Simulation summary

| compound | space group | system | functional | remark | result |
|---|---|---|---|---|---|
| BaAuGa | P213 | (001) surface, 10.4 Å film | DFT-r2SCAN | - | density of states within about 0.2 eV of the Fermi energy 0.569 states/eV per atom |
| (100) Co3NiSiGe surface | No. 31 | slab thickness = 7.4 Å | DFT-PBEsol | - | density of states within about 0.2 eV of the Fermi energy 1.025 states/eV per atom; spin polarization near the Fermi level -44.00 %; largest local spin magnetic moment μ_spin 1.209 μ_B |
| PtTe2 | P-3m1 | Sc substituting for Pt, 1 in 9 | MS1 | - | density of states within about 0.4 eV of the Fermi energy 0.361 states/eV per atom |
| Ca2IrGaO6 | C2/m | - | DFT-r2SCAN | - | density of states within about 0.4 eV of the Fermi energy 0.320 states/eV per atom; spin polarization near the Fermi level -81.38 %; largest local spin magnetic moment μ_spin 0.932 μ_B |
| Cr3Ge | Pm-3n | Al substituting for Cr, 1 in 24 | DFT-PBEsol | - | energy of substitution 0.8 eV |
| Sc3AsTe2 | No. 15 | - | DFT-r2SCAN | - | minimum atomic pair distance r_min 2.694 Å |
| (0001) corundum-type In2O3 surface | - | slab thickness = 9.7 Å | DFT-HSE06 | - | γ_surf 1.2 J/m2 |
| Y5RuCu4 | P4/mmm | (110) surface, 7.2 Å film | DFT-HSE06 | - | density of states within about 0.2 eV of the Fermi energy 0.632 states/eV per atom |
| (010) Ti4CN3 surface | No. 13 | slab thickness = 12.0 Å | DFT-HSE06 | doubtful: it includes the strain energy of another functional's geometry | γ_surf 2.9 J/m2 |
| Zr2TiGa2 | No. 127 | - | PBEsol+DMFT | - | max. long-lived d moment (PM state) 0.707 μ_B; max. instantaneous d moment 1.722 μ_B; quasiparticle mass enhancement 1.378 |
| K2AuMnBr6 | No. 2 | - | PBEsol+DMFT | - | max. long-lived d moment (PM state) 4.263 μ_B; max. instantaneous d moment 4.347 μ_B |
| (010) Cu2SiS3 surface | No. 44 | slab thickness = 10.8 Å | MS0 | - | electron affinity 3.9 eV |
| Sr4GaSi3 | Pmm2 | Al substituting for Ga, 1 in 4 | DFT-r2SCAN | - | a-axis lattice constant 4.156 Å; lattice parameter b 4.794 Å; unit-cell edge length c 11.53 Å; average bond length at the dopant site (2 nearest neighbors) 2.543 Å; ΔV_atom/V_atom 0.492 % |
| Na2Ba2UO2S4 | P-1 | Cl substituting for O, 1 in 6 | DFT-PBEsol | - | theoretical max. energy gap near E_F 1.274 eV; theoretical E_gap (HOMO-LUMO) 0.026 eV |
| NaTmS2 | No. 166 | - | DFT-PBEsol | - | total magnetic moment per atom 0.5 μB per atom |
| (111) fluorite PaO2 surface | - | slab thickness = 12.5 Å | DFT-PBEsol | - | WF 2.6 eV |